First-principles data

tetragonal Rh-Pt compound Rh2Pt3 (110) in I4/mmm, no. 139, 5.8 Å thin film; DFT (r2SCAN); average nearest-neighbor distance 2.678 angstrom; distance between the top and bottom atomic planes of the slab 3.767 angstrom; shortest interatomic contact 2.665 angstrom
Mg3Y3PtSi2 in P-62m, (10-10) surface, 18.6 Å film; DFT (r2SCAN); average nearest-neighbor distance 2.820 angstrom; distance between the top and bottom atomic planes of the slab 17.46 angstrom; shortest interatomic contact 2.693 angstrom
NbPtGe in Pnma, (001) surface, 3.7 Å film; DFT (r2SCAN); average nearest-neighbor distance 2.525 angstrom; distance between the top and bottom atomic planes of the slab 2.604 angstrom; shortest interatomic contact 2.463 angstrom
orthorhombic RbHg2InTe4 (rubidium mercury indium telluride) in I222, no. 23, (010) face, 13.2 Å thin film; hybrid DFT (HSE06); average nearest-neighbor distance 2.820 angstrom; distance between the top and bottom atomic planes of the slab 12.45 angstrom; shortest interatomic contact 2.640 angstrom
monoclinic SrCF (010) in C2/m, no. 12, 4.1 Å thin film; hybrid DFT (HSE06); average nearest-neighbor distance 1.964 angstrom; distance between the top and bottom atomic planes of the slab 2.159 angstrom; shortest interatomic contact 1.252 angstrom
cubic Fe-Rh-Pd-Zn compound FeRhPdZn (110) in F-43m, no. 216, 8.4 Å thin film; DFT (r2SCAN); average nearest-neighbor distance 2.551 angstrom; distance between the top and bottom atomic planes of the slab 6.659 angstrom; shortest interatomic contact 2.495 angstrom
orthorhombic Ru-Cu-Al compound Ru3CuAl8 (010) in Immm, no. 71, 4.2 Å thin film; DFT (r2SCAN); average nearest-neighbor distance 2.572 angstrom; distance between the top and bottom atomic planes of the slab 2.747 angstrom; shortest interatomic contact 2.560 angstrom
orthorhombic Au-Cu compound Au2Cu (010) in Pnma, no. 62, 8.0 Å thin film; DFT (PBEsol); average nearest-neighbor distance 2.623 angstrom; distance between the top and bottom atomic planes of the slab 6.240 angstrom; shortest interatomic contact 2.613 angstrom
tetragonal Sc-Ta compound Sc8Ta (001) in I4/mmm, no. 139, 9.0 Å thin film; DFT (r2SCAN); average nearest-neighbor distance 2.924 angstrom; distance between the top and bottom atomic planes of the slab 6.841 angstrom; shortest interatomic contact 2.856 angstrom
triclinic SrCuO4 (strontium copper oxide) in P-1, no. 2, (001) face, 18.4 Å thin film; DFT (r2SCAN); average nearest-neighbor distance 1.736 angstrom; distance between the top and bottom atomic planes of the slab 17.09 angstrom; shortest interatomic contact 1.298 angstrom
monoclinic ZrSnS2Te2 in Pm, no. 6, two-dimensional structure, 3L; r2SCAN+D3(BJ); average nearest-neighbor distance 2.662 angstrom; z_max − z_min of the atomic positions 16.21 angstrom; mean interlayer spacing ⟨d⟩ 6.470 angstrom
tetragonal Ti-Pt-Pd-Au compound TiPtPdAu (100) in I-4m2, no. 119, 5.9 Å thin film; DFT (r2SCAN); average nearest-neighbor distance 2.661 angstrom; distance between the top and bottom atomic planes of the slab 4.146 angstrom; shortest interatomic contact 2.549 angstrom
rhombohedral Cr2GaN (chromium gallium nitride) in R3m, no. 160, (11-20) face, 8.5 Å thin film; DFT (PBEsol) (remark: doubtful); average nearest-neighbor distance 2.046 angstrom; distance between the top and bottom atomic planes of the slab 7.255 angstrom; shortest interatomic contact 1.816 angstrom
trigonal U2PN2 (11-20) in P-3m1, no. 164, 3.7 Å thin film; DFT (PBEsol); average nearest-neighbor distance 2.216 angstrom; distance between the top and bottom atomic planes of the slab 1.916 angstrom; shortest interatomic contact 2.094 angstrom
tetragonal U-Ir-Sn compound U2Ir2Sn (100) in P4/mbm, no. 127, 7.6 Å thin film; DFT (PBEsol); average nearest-neighbor distance 2.754 angstrom; distance between the top and bottom atomic planes of the slab 5.922 angstrom; shortest interatomic contact 2.693 angstrom
monoclinic Pt-Ni-Zn compound PtNiZn3 (010) in C2/c, no. 15, 13.6 Å thin film; DFT (r2SCAN); average nearest-neighbor distance 2.569 angstrom; distance between the top and bottom atomic planes of the slab 12.12 angstrom; shortest interatomic contact 2.533 angstrom